When ZrSnO3 (space group P4mm) is calculated with RPBE, the CBM effective mass is 0.36 m_0.